DFT results

bare Si(111), with adatoms and rest atoms (2×2), recoil ejection of Si from the surface, kick along the outward normal to the Si atom, which has 4 Si-Si bonds to the surface and is outermost, 1.54 nm² cell at 0 K
functional: DFT (r2SCAN)
average Si-Si bond length to the surface before the kick: 2.45 Å

inward diffusion of P at the Rh(100) surface, 1.7 P atoms/nm², from its most stable site on the surface to that 2.15 to 4.3 Å deep
functional: RPBE + harmonic transition-state theory on rescaled rev-vdW-DF2 geometries and vibrations
remark: not checked against measurements; the saddle leads to a state with a displaced host atom
base-10 logarithm of the rate constant in s⁻¹ at 200 °C: -20.4
base-10 logarithm of the rate constant in s⁻¹ at 300 °C: -14.7
base-10 logarithm of the rate constant in s⁻¹ at 400 °C: -10.6

tetragonal (P42/nmc) HfO2 co-doped with 3.12 at.% Al and 3.12 at.% P (cation basis), fully relaxed, single Hf30AlPO64 SQS
functional: DFT (PBEsol)
remark: not checked against measurements; the tetragonal cell is distorted, and is tetragonal only on average
shortest lattice parameter of the pseudocubic cell: 5.041 Å
intermediate pseudo-cubic cell parameter: 5.041 Å
max(a_pc, b_pc, c_pc): 5.169 Å

hydroxylated monoclinic HfO2 (001) facet with 7.6 μ-OH groups per nm², C atom (bonded to H and 2 C) of intact adsorbed acetylacetone (enol), coverage 0.95 × 10¹⁴ cm⁻²
functional: HSE06 ΔSCF on r²SCAN+rVV10 geometries
remark: its lab check passed, but had no case like this; at best metastable, as a reacted form is lower
binding energy E_b of the carbon 1s level with respect to the vacuum level of the surface without adsorbates (calibrated to one measured line): 289.86 eV

cubic HfC (space group Fm-3m), Cd(C), chemical potentials bounded by the elemental phases or spontaneous vacancy formation, competing compounds not considered
functional: RPBE on r²SCAN geometries
remark: not checked against measurements
dissolution energy of Cd from bulk Cd (Hf-rich): 4.78 eV
dissolution energy of Cd from bulk Cd (C-rich): 5.90 eV

amorphous Ga-Zn oxide (Ga:Zn = 2:1), 13 non-hydroxyl O atoms (those within 4 Å of the defect) at interstitial H (charge -1; as a hydroxyl; nearest metals Ga at 2.4 Å, Zn at 2.5 Å, Zn at 2.7 Å, Ga at 3.2 Å and Ga at 3.2 Å)
functional: DFT (r2SCAN)
remark: not checked against measurements; a learned potential made the glass; metals trap two of the electrons; without the cell's charged background, about 0.2 eV higher per unit of positive charge
average initial-state O 1s core-level binding energy shift relative to the same atoms in the defect-free structure: -0.18 eV

the reaction HCOOH* → COOH* + H* on Ir(111) precovered with 3.9 CO per nm², 1.03 nm² cell
functional: optB88-vdW//rev-vdW-DF2
remark: the same calculation in rev-vdW-DF2 missed its lab check on clean surfaces' barriers; any barrier to entering the layer is left out
transition-state energy referenced to the vapour-phase reactant: 0.14 eV

Al2O3/Si(001) stack, O vacancy (charge +2; 4.3 Å into the amorphous Al2O3 from the interface; nearest its centre are O at 1.4 Å, Al at 1.9 Å and Al at 2.0 Å) in a stack
functional: PBEsol on HSE06 geometries
remark: atoms' shifts narrowly missed their lab check; one small model of the interface; includes a wider rearrangement of the stack; an unsure alignment
initial-state Al 2p binding energy shift due to the defect, for a single atom 2.6 Å from the defect centre: 0.09 eV
initial-state contribution to the defect-induced O 1s binding-energy shift ΔE_B of an individual atom 2.7 Å from the defect center (algebraically lower of 2 distinct shifts at that distance): 0.10 eV
initial-state contribution to the defect-induced O 1s binding-energy shift ΔE_B of an individual atom 2.7 Å from the defect center (algebraically higher of 2 distinct shifts at that distance): 0.40 eV
initial-state contribution to the defect-induced Al 2p binding-energy shift ΔE_B of an individual atom 2.8 Å from the defect center (algebraically lower of 2 distinct shifts at that distance): 0.75 eV
initial-state contribution to the defect-induced Al 2p binding-energy shift ΔE_B of an individual atom 2.8 Å from the defect center (algebraically higher of 2 distinct shifts at that distance): 1.07 eV
initial-state contribution to the defect-induced O 1s binding-energy shift ΔE_B of an individual atom 3.1 Å from the defect center (algebraically lower of 2 distinct shifts at that distance): 0.65 eV